First-principles data

According to HISS, an O-O dimer formed by self-trapped holes (peroxide, defect charge +2) in a-InGaZnO₄ (on atoms within a few Å of an O site at the top of the valence band, originally bonded to Ga at 1.87 Å, Zn at 1.94 Å, Zn at 2.07 Å) (remark: a learned potential made the glass; not checked against measurements, and a related check on crystals missed; a single hole may be bound too weakly; one site in one model) has an effective correlation energy U_eff of -1.50 eV. According to DFT-r2SCAN, interstitial hydrogen near the GeO₂/Ge(001) heterointerface (4.2 Å into the Ge from interface 1, bonded to 2 Ge at charge +1, bonded to 1 Ge at charge -1) (remark: one site in one model; its rebonding leaves an atom further out short of a bond; the same calculation in HSE06 missed its lab check) has a U_eff (q = 0) of 0.08 eV. At the HISS level, substitutional N at the O site in amorphous Ga₂O₃ (mean over sites) (remark: a learned potential made the glass; not checked against measurements, and a related check on crystals missed; a single hole may be bound too weakly) shows an effective correlation energy U_eff of 0.33 eV. According to DFT-HSE06, a substitutional nitrogen impurity (N_O) in an amorphous oxide of In and Zn in the atomic ratio 2:1 (at an O site originally bonded to Zn at 1.87 Å, In at 2.04 Å, Zn at 2.05 Å) (remark: a learned potential made the glass; not checked against measurements, and a related check on crystals missed; a single hole may be bound too weakly; one site in one model) has an effective correlation energy U_eff of 0.18 eV. According to TASK, interstitial H near the a-SiO₂/a-InGaZnO₄ interface in structure model 2 (5.0 Å into the amorphous SiO2 from interface 2, bonded to 1 O at charge +1, bonded to 1 Si at charge -1) (remark: one site in one model; the same calculation in HSE06 missed its lab check) has a U_eff (q = 0) of -3.82 eV. According to HSE06 (relaxed in HSE06), interstitial O in amorphous In-Ga-Zn oxide (In:Ga:Zn = 1:2:1) (at a site where it rests at charge 0 as a peroxide ion, with O bonded to In at 2.14 Å, In at 2.20 Å, and O bonded to Zn at 2.01 Å, Zn at 2.21 Å, In at 2.25 Å) (remark: a learned potential made the glass; not checked against measurements, and a related check on crystals missed; one site in one model) has an effective correlation energy U_eff of -1.28 eV. According to TASK, a Si dangling bond (backed by three O) near the interface of SiO2 on Si(001) (model 2) (2.6 Å into the amorphous SiO2 from interface 1) (remark: one site in one model; its depth differs with its charge; the same calculation in HSE06 missed its lab check) has a U_eff (q = 0) of 2.07 eV. According to DD-PBE0, N_O in amorphous In-Ga-Zn-O (In:Ga:Zn = 1:1:4) (at an O site originally bonded to Ga at 1.82 Å, Zn at 1.90 Å, Zn at 1.94 Å) (remark: a learned potential made the glass; not checked against measurements, and a related check on crystals missed; a single hole may be bound too weakly; one site in one model) has an effective correlation energy U_eff of 0.41 eV. At the HSE06 (relaxed in HSE06) level, a peroxide defect formed by hole self-trapping (charge state +2) in amorphous In-Ga-Zn-O (In:Ga:Zn = 1:3:2) (on atoms within a few Å of an O site at the top of the valence band, originally bonded to Ga at 1.82 Å, Zn at 1.91 Å, Zn at 2.07 Å) (remark: a learned potential made the glass; not checked against measurements, and a related check on crystals missed; one site in one model) shows an effective correlation energy U_eff of -0.50 eV. At the DFT-HSE06 level, a C dangling bond (backed by three Si) near the interface of SiO2 on the polar faces of 4H-SiC (model 4) (1.0 Å into the 4H-SiC from interface 2, the C face, (000-1), of 4H-SiC against SiO2) (remark: one site in one model; this method failed its lab check) shows a U_eff (q = 0) of 1.87 eV. According to TASK, an O vacancy near the interface of Al2O3 on GaN(0001) (3.2 Å into the amorphous Al2O3 from interface 2, the N face, (000-1), of GaN against Al2O3, at a site bonded to 3 Al) (remark: one site in one model; includes a wider rearrangement of the stack; not converged with the cell's size; a lower structure may be missing; the same calculation in HSE06 missed its lab check) has a U_eff (q = +1) of 0.59 eV. At the DFT-r2SCAN level, a substitutional nitrogen impurity (N_O) in an amorphous oxide of In and Ga in the atomic ratio 1:2 (at an O site originally bonded to Ga at 1.88 Å, Ga at 1.91 Å, Ga at 1.95 Å) (remark: a learned potential made the glass; not checked against measurements, and a related check on crystals missed; a single hole may be bound too weakly; one site in one model) shows an effective correlation energy U_eff of 0.19 eV. According to DD-PBE0, O interstitial in 10:1:1 (In:Ga:Zn) amorphous In-Ga-Zn oxide (at a site where it rests at charge 0 as a peroxide ion, with O bonded to In at 2.23 Å, In at 2.25 Å, and O bonded to Zn at 1.97 Å, In at 2.26 Å, In at 2.41 Å) (remark: a learned potential made the glass; not checked against measurements, and a related check on crystals missed; a single hole may be bound too weakly; one site in one model) has an effective correlation energy U_eff of -0.46 eV. At the HISS level, O vacancy in the vicinity of the a-InGaZn₄O₇/a-Al₂O₃ interface (5.0 Å into the amorphous InGaZn4O7 from interface 2, at a site bonded to 1 Ga + 3 In + 1 Zn) (remark: one site in one model; not converged with the cell's size; a lower structure may be missing; the same calculation in HSE06 missed its lab check) shows a U_eff (q = +1) of -0.37 eV. According to DFT-r2SCAN, N on O's site in amorphous In-Ga-Zn oxide (In:Ga:Zn = 3:1:1) (at an O site originally bonded to In at 2.03 Å, In at 2.06 Å, In at 2.09 Å) (remark: a learned potential made the glass; not checked against measurements, and a related check on crystals missed; a single hole may be bound too weakly; one site in one model) has an effective correlation energy U_eff of 0.18 eV. At the DD-PBE0 level, a substitutional nitrogen impurity (N_O) in an amorphous oxide of Ga and Zn in the atomic ratio 5:1 (at an O site originally bonded to Ga at 1.83 Å, Ga at 1.84 Å, Ga at 1.92 Å) (remark: a learned potential made the glass; not checked against measurements, and a related check on crystals missed; a single hole may be bound too weakly; one site in one model) shows an effective correlation energy U_eff of 0.06 eV.